a magnesium tetraboride (001)/tungsten diselenide (0001) junction, coincidence cell 2 was studied in r2SCAN+rVV10, where its shortest nearest-neighbour distance across the interface equals 2.89 angstrom.